Calculated properties

* Nb<sub>5</sub>Te<sub>2</sub> in I4/mmm, +1% (001) biaxial strain: r²SCAN+D3(BJ) lattice constant a 3.474 Å, lattice constant c 24.44 Å, density 8.102 g/cm³, mean distance to the nearest neighbour 2.879 Å, shortest distance from Te to its first shell of neighbours 2.862 Å, longest distance from Te to its first shell of neighbours 3.474 Å
* GaGe<sub>4</sub>In<sub>3</sub>O<sub>14</sub> in R-3m: HSE06 calculated band gap 3.02 eV
* Al8PAs3Sb4 in C2, -1.5% uniaxial strain along [010]: optB88-vdW hole mass (harmonic mean over directions) 0.243 m_e
* Fe<sub>3</sub>NiPtTi in Pm, fixed MnFe<sub>3</sub>PtNi cell: PBEsol calculated band gap 0.00 eV
* La3Zr3Pd8 in R3: TASK density of states within about 0.4 eV of the Fermi level 0.574 states/eV per atom
* AlAu<sub>2</sub>InTi<sub>2</sub> in P-4m2: PET-OMat-S (machine-learned potential) (remark: without LO-TO splitting) highest zone-center phonon 281 cm⁻¹
* CaCdO<sub>6</sub>SeZn in R3, fixed CaZnCdTeO<sub>6</sub> cell: HSE06 reflectance at 589 nm 9.972 %, refractive index at 589 nm 1.923, extinction coefficient at 589 nm 0.000, refractive index at 193 nm 2.009, extinction coefficient at 193 nm 0.284
* Cu<sub>2</sub>SnTe<sub>3</sub> in Imm2: PBEsol+D3 (remark: doubtful: it includes the strain energy of another functional's geometry) formation energy -0.06 eV per atom; vs lab value: Cu2SnTe3 (phase not stated): formation enthalpy = -118.7 kJ/mol (298 K, EMF)
* CuScSeTe in R3m, uniaxial strain ε = -3% along [11-20]: MACE-MPA-0 (machine-learned potential) volume 27.2 Å³ per atom
* Cu<sub>2</sub>MgY in Fm-3m: RPA@r²SCAN (remark: doubtful: it includes the strain energy of another functional's geometry) formation energy -0.20 eV per atom
* Al<sub>6</sub>Eu<sub>2</sub>MgZn in C222, +3% (100) biaxial strain: HISS (remark: doubtful) density of states within about 0.2 eV of the Fermi level 0.197 states/eV per atom
* AlCrNi<sub>6</sub> in P4/mmm, fixed CrNi<sub>6</sub>Sn cell: MS0 (remark: doubtful: a control may not isolate what it is meant to, or may not be quite as described) largest spin moment on one atom 2.555 μB
* AsCu<sub>3</sub>S<sub>4</sub> in Pc: PET-OMat-S (machine-learned potential) transverse speed of sound in a polycrystal 2.068 km/s, elastic Debye temperature 261.3 K; vs lab value: AsCu3S4 (phase not stated): transverse speed of sound = 3.3 km/s (298 K, ultrasound)
* Cd<sub>5</sub>Se<sub>7</sub>Zn<sub>2</sub> in R3m: AM05 electron effective mass 0.07 electron masses
* La2ZnSb4 in P-4m2, on the lattice of Y2ZnSb4: SCAN density of states within about 0.2 eV of the Fermi level 0.328 states/eV per atom
* MoO<sub>4</sub>Sr in I4<sub>1</sub>/amd: HSE06 density 4.055 g/cm³, mean distance to the nearest neighbour 1.888 Å, lattice constant a 7.697 Å, lattice constant c 6.845 Å, mean distance from the Sr site to its 8 nearest neighbours 2.631 Å; vs lab value: MoO4Sr (scheelite, I41/a): density = 4.662 g/cm³